Computed values

When an isolated pair of neutral Ne and P atoms (lowest electronic state found, relative to the separate atoms) is calculated with scalar-relativistic LDA (remark: not checked against measurements), the pair interaction energy at an interatomic distance of 0.1 Å is 11145.9 eV, the pair interaction energy at an interatomic distance of 0.125 Å is 7824.2 eV, the pair interaction energy at an interatomic distance of 0.15 Å is 5779.1 eV, the pair interaction energy at an interatomic distance of 0.2 Å is 3435.8 eV, the pair interaction energy at an interatomic distance of 0.25 Å is 2170.8 eV and the pair interaction energy at an interatomic distance of 0.3 Å is 1435.4 eV.
When a pair of neutral Sn atoms in vacuum (most stable electronic state found, E = 0 for the dissociated atoms) is calculated with scalar-relativistic ωB97M-V (remark: not checked against measurements), the pair interaction energy at an interatomic distance of 2.4 Å is -1.578 eV.
We ran scalar-relativistic LDA on a single gas-phase pair of neutral S and Cr atoms (most stable electronic state found, E = 0 for the dissociated atoms) (remark: not checked against measurements) and found that its pair interaction energy at an interatomic distance of 0.2 Å is 7399.9 eV, its pair interaction energy at an interatomic distance of 0.25 Å is 4737.1 eV, its pair interaction energy at an interatomic distance of 0.3 Å is 3110.0 eV, its pair interaction energy at an interatomic distance of 0.35 Å is 2111.7 eV, its pair interaction energy at an interatomic distance of 0.4 Å is 1488.6 eV and its pair interaction energy at an interatomic distance of 0.45 Å is 1075.7 eV.
We ran scalar-relativistic CCSD(T) on a single gas-phase pair of neutral Ni and Nb atoms (most stable electronic state found, E = 0 for the dissociated atoms) (remark: not checked against measurements) and found that its pair interaction energy at an interatomic distance of 0.7 Å is 539.4 eV, its pair interaction energy at an interatomic distance of 1.1 Å is 62.57 eV, its pair interaction energy at an interatomic distance of 1.2 Å is 36.89 eV, its pair interaction energy at an interatomic distance of 1.3 Å is 21.06 eV, its pair interaction energy at an interatomic distance of 1.4 Å is 11.49 eV and its pair interaction energy at an interatomic distance of 1.5 Å is 5.678 eV.
When a single gas-phase pair of neutral Cu and Sr atoms (most stable electronic state found, E = 0 for the dissociated atoms) is calculated with scalar-relativistic PBE0 (remark: not checked against measurements), the pair interaction energy at an interatomic distance of 0.6 Å is 993.8 eV, the pair interaction energy at an interatomic distance of 0.7 Å is 550.8 eV, the pair interaction energy at an interatomic distance of 0.8 Å is 311.2 eV, the pair interaction energy at an interatomic distance of 0.9 Å is 184.6 eV, the pair interaction energy at an interatomic distance of 1 Å is 114.1 eV and the pair interaction energy at an interatomic distance of 1.1 Å is 72.27 eV.
We ran scalar-relativistic r2SCAN on a single gas-phase pair of neutral P and Cl atoms (most stable electronic state found, E = 0 for the dissociated atoms) (remark: not checked against measurements) and found that its pair interaction energy at an interatomic distance of 0.45 Å is 871.2 eV, its pair interaction energy at an interatomic distance of 0.5 Å is 645.8 eV, its pair interaction energy at an interatomic distance of 0.6 Å is 380.8 eV, its pair interaction energy at an interatomic distance of 0.7 Å is 242.8 eV, its pair interaction energy at an interatomic distance of 0.8 Å is 163.4 eV and its pair interaction energy at an interatomic distance of 0.9 Å is 110.6 eV.
When a single gas-phase pair of neutral Ge and Os atoms (most stable electronic state found, E = 0 for the dissociated atoms) is calculated with scalar-relativistic MP2 (remark: not checked against measurements; lacks spin-orbit coupling, which matters here; less sure, as one determinant describes the pair poorly), the pair interaction energy at an interatomic distance of 1.3 Å is 43.34 eV.
We ran scalar-relativistic ωB97M-V on an isolated pair of neutral Ag and Te atoms (lowest electronic state found, relative to the separate atoms) (remark: not checked against measurements) and found that its pair interaction energy at an interatomic distance of 0.8 Å is 684.6 eV, its pair interaction energy at an interatomic distance of 0.9 Å is 435.0 eV, its pair interaction energy at an interatomic distance of 1 Å is 279.5 eV, its pair interaction energy at an interatomic distance of 1.1 Å is 178.4 eV, its pair interaction energy at an interatomic distance of 1.2 Å is 113.6 eV and its pair interaction energy at an interatomic distance of 1.3 Å is 72.74 eV.
When a single gas-phase pair of neutral Si and Ir atoms (most stable electronic state found, E = 0 for the dissociated atoms) is calculated with scalar-relativistic MP2 (remark: not checked against measurements; lacks spin-orbit coupling, which matters here), the pair interaction energy at an interatomic distance of 1.5 Å is 5.532 eV, the pair interaction energy at an interatomic distance of 1.6 Å is 0.703 eV, the pair interaction energy at an interatomic distance of 1.8 Å is -3.936 eV and the pair interaction energy at an interatomic distance of 2 Å is -5.562 eV.
We ran scalar-relativistic ωB97M-V on a single gas-phase pair of neutral Sn and Os atoms (most stable electronic state found, E = 0 for the dissociated atoms) (remark: not checked against measurements) and found that its pair interaction energy at an interatomic distance of 0.9 Å is 464.7 eV and its pair interaction energy at an interatomic distance of 1 Å is 293.7 eV.
When a single gas-phase pair of neutral H and Sb atoms (most stable electronic state found, E = 0 for the dissociated atoms) is calculated with scalar-relativistic MP2 (remark: not checked against measurements), the pair interaction energy at an interatomic distance of 1.2 Å is 1.689 eV, the pair interaction energy at an interatomic distance of 1.3 Å is -0.163 eV and the pair interaction energy at an interatomic distance of 1.4 Å is -1.283 eV.
We ran scalar-relativistic CCSD(T) on a single gas-phase pair of neutral V and Zn atoms (most stable electronic state found, E = 0 for the dissociated atoms) (remark: not checked against measurements; less sure, as one determinant describes the pair poorly) and found that its pair interaction energy at an interatomic distance of 1.4 Å is 16.59 eV.
When a single gas-phase pair of neutral In and Ba atoms (most stable electronic state found, E = 0 for the dissociated atoms) is calculated with scalar-relativistic PBE0 (remark: not checked against measurements), the pair interaction energy at an interatomic distance of 0.8 Å is 755.4 eV, the pair interaction energy at an interatomic distance of 0.9 Å is 478.0 eV, the pair interaction energy at an interatomic distance of 1 Å is 304.5 eV, the pair interaction energy at an interatomic distance of 1.1 Å is 198.1 eV, the pair interaction energy at an interatomic distance of 1.2 Å is 132.6 eV and the pair interaction energy at an interatomic distance of 1.3 Å is 90.95 eV.
We ran scalar-relativistic CCSD(T) on a single gas-phase pair of neutral Se and Y atoms (most stable electronic state found, E = 0 for the dissociated atoms) (remark: not checked against measurements; less sure, as one determinant describes the pair poorly) and found that its pair interaction energy at an interatomic distance of 0.5 Å is 2114.9 eV and its pair interaction energy at an interatomic distance of 1.3 Å is 51.09 eV.
We ran scalar-relativistic Hartree-Fock on a single gas-phase pair of neutral F and Ne atoms (most stable electronic state found, E = 0 for the dissociated atoms) (remark: not checked against measurements) and found that its pair interaction energy at an interatomic distance of 0.07 Å is 11655.7 eV, its pair interaction energy at an interatomic distance of 0.1 Å is 6916.2 eV, its pair interaction energy at an interatomic distance of 0.125 Å is 4849.8 eV, its pair interaction energy at an interatomic distance of 0.15 Å is 3572.1 eV, its pair interaction energy at an interatomic distance of 0.2 Å is 2158.3 eV and its pair interaction energy at an interatomic distance of 0.25 Å is 1414.6 eV.
We ran scalar-relativistic MP2 on a single gas-phase pair of neutral Co and Kr atoms (most stable electronic state found, E = 0 for the dissociated atoms) (remark: not checked against measurements; far from CCSD(T), as second order isn't enough) and found that its pair interaction energy at an interatomic distance of 1.4 Å is 16.54 eV and its pair interaction energy at an interatomic distance of 1.6 Å is 6.135 eV.
We ran scalar-relativistic Hartree-Fock on an isolated pair of neutral Xe and Pt atoms (lowest electronic state found, relative to the separate atoms) (remark: not checked against measurements; lacks spin-orbit coupling, which matters here) and found that its pair interaction energy at an interatomic distance of 2 Å is 4.590 eV, its pair interaction energy at an interatomic distance of 2.2 Å is 2.065 eV and its pair interaction energy at an interatomic distance of 2.4 Å is 1.204 eV.
We ran scalar-relativistic CCSD(T) on a single gas-phase pair of neutral Cr and Os atoms (most stable electronic state found, E = 0 for the dissociated atoms) (remark: not checked against measurements; lacks spin-orbit coupling, which matters here) and found that its pair interaction energy at an interatomic distance of 1 Å is 128.2 eV, its pair interaction energy at an interatomic distance of 1.1 Å is 74.97 eV, its pair interaction energy at an interatomic distance of 1.2 Å is 42.53 eV, its pair interaction energy at an interatomic distance of 1.3 Å is 23.06 eV, its pair interaction energy at an interatomic distance of 1.8 Å is -1.162 eV and its pair interaction energy at an interatomic distance of 2 Å is -1.764 eV.
When a single gas-phase pair of neutral Be and Kr atoms (most stable electronic state found, E = 0 for the dissociated atoms) is calculated with scalar-relativistic LDA (remark: not checked against measurements), the pair interaction energy at an interatomic distance of 0.8 Å is 87.64 eV, the pair interaction energy at an interatomic distance of 0.9 Å is 59.22 eV, the pair interaction energy at an interatomic distance of 1 Å is 39.96 eV, the pair interaction energy at an interatomic distance of 1.1 Å is 26.83 eV, the pair interaction energy at an interatomic distance of 1.2 Å is 17.99 eV and the pair interaction energy at an interatomic distance of 1.3 Å is 12.11 eV.
We ran scalar-relativistic PBE0 on a single gas-phase pair of neutral Be and In atoms (most stable electronic state found, E = 0 for the dissociated atoms) (remark: not checked against measurements) and found that its pair interaction energy at an interatomic distance of 0.125 Å is 8973.1 eV, its pair interaction energy at an interatomic distance of 0.15 Å is 6530.9 eV, its pair interaction energy at an interatomic distance of 0.2 Å is 3878.9 eV, its pair interaction energy at an interatomic distance of 0.25 Å is 2474.7 eV, its pair interaction energy at an interatomic distance of 0.3 Å is 1634.5 eV and its pair interaction energy at an interatomic distance of 0.35 Å is 1118.3 eV.
We ran scalar-relativistic LDA on a single gas-phase pair of neutral Ag and Cs atoms (most stable electronic state found, E = 0 for the dissociated atoms) (remark: not checked against measurements) and found that its pair interaction energy at an interatomic distance of 2.4 Å is -1.125 eV and its pair interaction energy at an interatomic distance of 2.6 Å is -1.718 eV.
We ran scalar-relativistic MP2 on a single gas-phase pair of neutral Mg and Bi atoms (most stable electronic state found, E = 0 for the dissociated atoms) (remark: not checked against measurements) and found that its pair interaction energy at an interatomic distance of 0.7 Å is 515.9 eV, its pair interaction energy at an interatomic distance of 0.8 Å is 326.3 eV and its pair interaction energy at an interatomic distance of 0.9 Å is 206.8 eV.
We ran scalar-relativistic CCSD(T) on a single gas-phase pair of neutral Ar and Au atoms (most stable electronic state found, E = 0 for the dissociated atoms) (remark: not checked against measurements) and found that its pair interaction energy at an interatomic distance of 0.45 Å is 2720.2 eV, its pair interaction energy at an interatomic distance of 0.5 Å is 1973.1 eV, its pair interaction energy at an interatomic distance of 0.6 Å is 1111.1 eV, its pair interaction energy at an interatomic distance of 0.7 Å is 658.2 eV, its pair interaction energy at an interatomic distance of 0.8 Å is 394.0 eV and its pair interaction energy at an interatomic distance of 0.9 Å is 240.9 eV.
When a single gas-phase pair of neutral Ag and Bi atoms (most stable electronic state found, E = 0 for the dissociated atoms) is calculated with scalar-relativistic ωB97M-V (remark: not checked against measurements; lacks spin-orbit coupling, which matters here), the pair interaction energy at an interatomic distance of 1.2 Å is 142.7 eV, the pair interaction energy at an interatomic distance of 1.3 Å is 92.61 eV, the pair interaction energy at an interatomic distance of 1.4 Å is 60.09 eV, the pair interaction energy at an interatomic distance of 1.5 Å is 38.62 eV, the pair interaction energy at an interatomic distance of 1.6 Å is 24.64 eV and the pair interaction energy at an interatomic distance of 1.8 Å is 9.449 eV.